Q: What does r²SCAN+rVV10 give for Tl3Ca2UTe6 in No. 12?
A: The size of the spin moment per uranium atom with spin-orbit interaction included is 1.58 Bohr magnetons.

Q: What does r²SCAN+rVV10 shifted to the HSE06 gap give for CsH4I3 in No. 12?
A: The static refractive index n(0) is 2.14, the optical permittivity ε_opt is 4.58, the refractive index at 589 nm is 2.60, the long-wavelength birefringence is 1.153, the birefringence at 589 nm is 2.061 and the direct absorption edge (α = 1 μm⁻¹) is 2.59 eV.

Q: What does r²SCAN+rVV10 give for La5Bi2Sb2 in No. 64?
A: The n(Bi 6p) per atom summed over filled states is 3.7, the centre of gravity of the occupied Bi 6p states with respect to the Fermi energy is -2.34 eV, the n(Sb 5s) per atom summed over filled states is 1.5, the centre of gravity of the occupied Sb 5s states with respect to the Fermi energy is -9.43 eV, the n(Sb 5p) per atom summed over filled states is 3.6 and the centre of gravity of the occupied Sb 5p states with respect to the Fermi energy is -2.74 eV.

Task: estimate the r2SCAN meta-GGA result for Cr4Fe in No. 12.
Answer: calculated bandgap energy 0.0 eV

Q: What does r2SCAN meta-GGA give for DyPd2Ge in No. 62?
A: The mean atomic volume is 18 A^3/atom.

Q: What does r²SCAN+rVV10 give for BaAu2GeTe2Se2 in C2?
A: The density of states effective mass for electrons is 0.94 m_e, the effective density of states in the conduction band at 300 K is 2.3e+19 cm⁻³, the E_CB2 − E_CB1 is 1.60 eV, the hole mass is 0.76 m_e, the hole DOS mass m_dh is 1.3 m_e and the effective valence band density of states (300 K) is 3.7e+19 cm⁻³.

Task: estimate the r2SCAN meta-GGA result for W8Cr in No. 139.
Answer: n(W 5d) per atom summed over filled states 4.9, centre of gravity of the occupied W 5d states with respect to the Fermi energy -3.24 eV, n(Cr 3d) per atom summed over filled states 5.1 and centre of gravity of the occupied Cr 3d states with respect to the Fermi energy -2.29 eV

Task: estimate the r²SCAN+rVV10 result for Na3Ce2PuTe6 in No. 12.
Answer: valence band edge splitting ΔE_v between spin channels 0.80 eV and energy separation between the spin-up and spin-down conduction band minima 0.72 eV

Q: What does r2SCAN meta-GGA give for La2Pd6Au in P-3m1?
A: The ⟨q_Bader⟩(La) is 1.62 e, the ⟨q_Bader⟩(Pd) is -0.45 e and the ⟨q_Bader⟩(Au) is -0.56 e.

Task: estimate the r²SCAN+rVV10 result for Pd3SnTe in No. 59.
Answer: L* 83, CIELAB a* (+ red, − green) -1, b* (CIELAB color) 10 and chroma C* 10

Task: estimate the r2SCAN meta-GGA result for La3HfN4 in No. 65.
Answer: mean atomic volume 16 A^3/atom

Q: What does r2SCAN meta-GGA give for Li4Mn3NbS8 in No. 166?
A: The net magnetization is 0.9 μ_B/atom.

Task: estimate the r²SCAN+rVV10 result for In2SnSe4 in No. 12.
Answer: unscreened plasma frequency 0.49 eV, v_F,rms 2.70 ×10⁵ m/s, ρλ 597 ×10⁻¹⁶ Ω m², lowest plasma frequency ω_p 0.33 eV, maximum Drude plasma frequency 0.61 eV and ρλ product along the best axis 438 ×10⁻¹⁶ Ω m²

Q: What does r2SCAN meta-GGA give for PdAg4Au7 in No. 2?
A: The ⟨q_Bader⟩(Pd) is 0.03 e, the ⟨q_Bader⟩(Ag) is 0.24 e and the ⟨q_Bader⟩(Au) is -0.14 e.

Q: What does r2SCAN meta-GGA give for Cs3K2YF9 in No. 164?
A: The density of states at the Fermi energy is 0.50 per eV per atom.

Q: What does r2SCAN meta-GGA give for Hf4PdC3 in No. 166?
A: The B_0 is 200 GPa.